Simulation summary

As1 N1 Ti2 (No. 194) / HSE / lowest optical phonon frequency at Γ (imaginary shown as negative) 131.4 1/cm
Ga3 N1 Sb2 (No. 36) / GGA-PBEsol / mean atomic volume 21.1 Å³ per atom
scheelite-type scandium orthovanadate (No. 88), (001) biaxial strain, ε = +0.75% / r²SCAN / length of lattice vector a 4.888 angstrom / lattice constant c 10.55 angstrom / theoretical density 4.215 g cm⁻³ / average distance from each atom to its closest neighbor 1.810 angstrom / shortest bond length from V to its first coordination sphere 1.730 angstrom / maximum first-shell V–neighbour separation r_max 1.730 angstrom; vs observed: unstrained ScVO4 (I41/amd): density = 3600 kg/m³
Ge2 O8 Sn1 Zr1 (No. 44) / GGA-PBEsol (remark: without LO-TO splitting) / ω_max(Γ) 811 1/cm
sodium zinc antimonide (No. 194) / GGA-PBEsol / elastic constant C13 9.24 GPa / elastic constant C33 24.76 GPa / elastic constant C44 10.61 GPa / ν (Hill average) 0.234 / polycrystalline P-wave velocity 3.549 km s⁻¹ / transverse acoustic velocity vT in polycrystalline form 2.090 km s⁻¹
NbAg3Au (Cm) / r²SCAN / theoretical density 11.78 g cm⁻³ / average distance from each atom to its closest neighbor 2.819 angstrom / length of lattice vector a 8.935 angstrom / b-axis lattice constant 4.194 angstrom / lattice constant c 6.367 angstrom / conventional unit-cell parameter β 133.5 °
FeCoAl2 (Fm-3m), at 10 GPa / GGA-PBEsol (remark: without LO-TO splitting) / ω_max(Γ) 398 1/cm
Ga1 Sc1 Zr1 (No. 129) / SevenNet-l3i5 (machine-learned potential) (remark: doubtful: it relaxed to a cell whose proportions differ from the given one's by over 8%) / ΔEf -0.41 eV/atom
CdAl2Te4 (P4/nbm) / GGA-PBEsol / calculated energy gap 0.00 eV
fluorite-type PtSn2, +2% biaxial strain in (111), no Poisson relaxation / PET-OMAD-S (machine-learned potential) (remark: without LO-TO splitting) / ω_max(Γ) 132 1/cm
Ge1 Hf1 O8 Si2 (No. 65) / GGA-PBEsol / mean atomic volume 9.4 Å³ per atom
LaPdGaAl (R3m) / HSE (remark: doubtful: it includes the strain energy of another functional's geometry) / ΔEf -0.85 eV/atom
HfTiSe4 (P2/m), +1% biaxial strain in the (100) plane / HSE06+D3(BJ) / calculated smallest valence-to-conduction band gap at the same k-point 0.408 eV / total energy per atom referenced to zero strain 2.146 meV/atom / direction-averaged in-plane stress σip (positive for tension) 1.539 GPa
gallium orthovanadate (No. 63) / GGA-PBEsol / orientationally averaged effective hole mass (harmonic average) 1.758 m_e / Voigt–Reuss–Hill shear modulus 57.89 GPa / E_VRH 146.2 GPa / max. Γ phonon freq. (computed cell) 950.9 1/cm / ν (Hill average) 0.263 / polycrystalline P-wave velocity 6.373 km s⁻¹
Ga1 Pt1 Sr1 (No. 194) / vdW-DF2 / density of states within about 0.2 eV of the Fermi energy 0.607 states/eV per atom
Ga1 Y1 Zn1 (No. 186), pressurized to 12 GPa / GGA-PBEsol / density of states within about 0.2 eV of the Fermi energy 0.159 states/eV per atom